Calculated properties

DFT (r2SCAN) gives cubic InAs in F-43m, cubic (under (001)[110] shear, all other stress components relaxed) a d_min(In–As) at peak stress (neighbor pairs of the unstrained lattice) of 2.58 angstrom and a length of the longest original In–As bond at the stress maximum of 2.87 angstrom.